DFT results

formula  symmetry  case  functional  remark  result
monoclinic hafnium(IV) oxide  -  Inᵢ, at the energy minimum of the migration path  PBEsol  a rival form or path lies close; not checked against measurements  charge-state +1 relaxation volume, Fermi level pinned to the valence band edge 16.7 Å³; relaxation volume for q = +1, E_F at the CBM 18.2 Å³
InGaZnO4  P2/m  Ga on Zn's site next to Zn on Ga's site, with its cations ordered, in its lowest form at each charge  DD-r²SCAN  not checked against measurements  charge-state +1 relaxation volume, Fermi level pinned to the valence band edge 4.3 Å³; relaxation volume for q = +1, E_F at the CBM 7.9 Å³
germanium  -  Tiᵢ, minimum-energy configuration at every charge state  HSE06  -  charge-state +1 relaxation volume, Fermi level pinned to the valence band edge 13.0 Å³; relaxation volume for q = +1, E_F at the CBM 21.1 Å³; gradient of formation energy against tensile biaxial strain, (001) plane, charge +1, p-type limit (E_F at VBM) -77 meV/%; rate of change of formation energy with axial tensile strain, stress applied along [110] only, charge +1, electron chemical potential at the valence band maximum -37 meV/%
bixbyite In2O3  Ia-3  N on O's site next to a vacancy of In, in its lowest form at each charge  DD-r²SCAN  not checked against measurements  charge-state +4 relaxation volume, Fermi level pinned to the valence band edge 12.0 Å³; relaxation volume for q = +4, E_F at the CBM 34.8 Å³; biaxial strain coefficient of the defect formation energy ((001) plane, tensile positive), lowest value over all orientations, charge state +4, Fermi energy at the valence-band edge -177 meV/%; largest (most positive) strain derivative of the formation energy among defect orientations, (001) biaxial tension, charge state +4, Fermi level at the valence band maximum -84 meV/%; strain sensitivity of the defect formation energy under [110] uniaxial tensile stress, signed minimum over orientations (q = +4, Fermi level at VBM) -111 meV/%; maximum strain derivative of the defect formation energy over orientations, uniaxial tension along [110], charge state +4, Fermi level at the VBM 5 meV/%